{"compound": "Sc5HfCu4", "space_group": "P4/mmm", "method": "PET-OMat-S (machine-learned potential)", "shear modulus (VRH average) [GPa]": 37.45, "VRH Young's modulus [GPa]": 97.74, "elastic stiffness constant C11 [GPa]": 121.2, "elastic stiffness constant C12 [GPa]": 62.95, "elastic stiffness constant C13 [GPa]": 67.87, "elastic stiffness constant C33 [GPa]": 111.7}
{"compound": "Ti3Si4C7", "space_group": "No. 160", "method": "SevenNet-0 (machine-learned potential)", "shear modulus (VRH average) [GPa]": 51.88, "VRH Young's modulus [GPa]": 143.2, "elastic stiffness constant C11 [GPa]": 311.1, "elastic stiffness constant C12 [GPa]": 150.6, "elastic stiffness constant C13 [GPa]": 130.2, "elastic stiffness constant C33 [GPa]": 339.5}
{"compound": "Pt5Cu", "space_group": "No. 65", "method": "LDA", "near-Fermi-level density of states (DOS, window half-width ≈ 0.2 eV) [states/eV per atom]": 1.040}
{"compound": "C16Co2F24S8", "space_group": "No. 2", "method": "HSE06", "calculated energy gap [eV]": 1.60}
{"compound": "Nb8CuNi3Ag12", "space_group": "No. 166", "method": "PBEsol", "near-Fermi-level density of states (DOS, window half-width ≈ 0.4 eV) [states/eV per atom]": 1.278, "spin polarisation in the vicinity of the Fermi level [%]": -9.86, "maximum local spin moment [μB]": 0.418}
{"compound": "Ti6PdSe2", "space_group": "P-62m", "system": "on the lattice of Zr6PdSe2", "method": "PBEsol", "bulk modulus B [GPa]": 46}
{"compound": "Hf11Mo", "space_group": "Immm", "method": "SOGGA11", "near-Fermi-level density of states (DOS, window half-width ≈ 0.4 eV) [states/eV per atom]": 1.162}
{"compound": "NbTiN", "space_group": "No. 129", "method": "r2SCAN", "volume [Å^3/atom]": 13.0}